DFT results

Task: estimate the r²SCAN result for PbCuOSe in P4/nmm.
Answer: crystal density 7.66 g/cm³, formation energy ΔEcp relative to the most competing phases 26 meV per atom, energy of cohesion 3.72 eV atom⁻¹ and electronic density of states at the Fermi level N(EF) 0.47 per eV per atom

Q: What does HSE06 give for ZnGeClF3 in P213?
A: The formation enthalpy is -2.0 eV atom⁻¹.

Q: What does r²SCAN give for LuSc3Mo4C8 in P3m1?
A: The net magnetic moment μ is 0.0 μ_B/atom.

Q: What does r²SCAN+rVV10 give for BiSbAs2 in R3m?
A: The net magnetic moment μ is 0.0 μ_B/atom.

Task: estimate the r²SCAN result for a (112) slab of Ba3TeO6 (barium orthotellurate) in P-1.
Answer: specific surface energy 0.9 J/m^2

Task: estimate the r²SCAN result for BeAl2SiN4 in I-4.
Answer: total (electronic + ionic) dielectric constant 8

Task: estimate the r²SCAN result for CoFe2Se2S in Pmmn.
Answer: formation enthalpy -0.4 eV atom⁻¹

Q: What does r²SCAN give for BaPbFeMoO6 in R3m?
A: The net magnetic moment μ is 0.4 μ_B/atom.

Task: estimate the r²SCAN result for Ba3LaTi4O12 in R32.
Answer: incompressibility 182 GPa

Task: estimate the r²SCAN with independent particles and HSE06's gap result for TiO2 (titanium(IV) oxide) in Pbcn (gap: HSE06, wavelength: 405, thickness: 500).
Answer: spread in the absorption edge across light polarizations 0.14 eV, absorption coefficient at 405 nm 0.00 per μm, photovoltaic efficiency limit for an absorber thickness of 500 nm 0.0 %, electronic contribution to the relative permittivity at the independent-particle level 5.89 and Abbe's number 17.8
In the lab, TiO2 (rutile, P42/mnm) shows an electronic permittivity of 7.37 (weighted mean over directions).

Q: What does GGA-PBEsol give for LuHf3Be4Ge4 in P-6m2?
A: The crystal density is 9.69 g/cm³, the formation energy ΔEcp relative to the most competing phases is 0 meV per atom and the electronic density of states at the Fermi level N(EF) is 0.22 per eV per atom.

Task: estimate the r²SCAN result for a (111) slab of Os2TiAl in P4/mmm.
Answer: E_vac − EF 4.9 eV

Task: estimate the derived from displacements and Berry phases for the dielectric response (r²SCAN+U) result for FeAlV2O8 in P-1.
Answer: wavenumber of the lowest infrared-active vibration 126 cm^-1

Task: estimate the HSE06+D3 result for Ag2ZnSiTe4 in I-4.
Answer: theoretical band gap 1.7 eV

Task: estimate the HSE06 result for Li5AgTa2Te8 in I-4m2 (temperature: 300).
Answer: highest principal lattice thermal conductivity at 300 K from the Peierls–Boltzmann equation with the HSE06 hybrid functional 1.17 W m⁻¹ K⁻¹, direction-averaged LTC in the isotopically pure limit at 300 K (phonon BTE at the HSE06 level) 1.08 W m⁻¹ K⁻¹, 4-phonon to total scattering rate ratio τ_4ph⁻¹/τ_tot⁻¹ for heat-carrying modes at 300 K (HSE06) 36 %, Λ at κ_cum/κL = 0.5 (HSE06 phonon BTE, 300 K) 49.9 nm, κ_lat (a axis, 300 K, HSE06 BTE) 1.03 W m⁻¹ K⁻¹ and κph,b (300 K, HSE06 BTE) 1.03 W m⁻¹ K⁻¹

Task: estimate the r²SCAN result for a (010) slab of MgNb2O4 in Pnnm.
Answer: ionization energy 2.6 eV

Task: estimate the r²SCAN with the coupling to phonons result for ScV2MoC3H in R3m.
Answer: Sommerfeld constant from r2SCAN with any spin-orbit coupling correction included 21.03 mJ/(mol K²)

Task: estimate the GGA-PBEsol result for Mg2Rh3Sb in R-3m.
Answer: incompressibility 143 GPa

Q: What does r²SCAN give for Fe7O8 in R3m?
A: The formation enthalpy is -1.4 eV atom⁻¹.

Q: What does r²SCAN give for the (11-20) surface of FeRu3Si4 in R-3m (no spin)?
A: The specific surface energy is 1.7 J/m^2.

Task: estimate the PBE0 result for TmBO3 in P-62c (remark: without LO-TO splitting).
Answer: highest Γ-point phonon frequency 1262 cm^-1

Task: estimate the r²SCAN+rVV10 result for a (311) slab of CuPt2O3 in Cccm.
Answer: specific surface energy 1.5 J/m^2

Q: What does r²SCAN give for Y2ZrNb2B10 in P6mm?
A: The formation enthalpy is -0.8 eV atom⁻¹.

Q: What does r²SCAN give for Au4Be3 in R3?
A: The mean atomic volume is 14 Å³ per atom.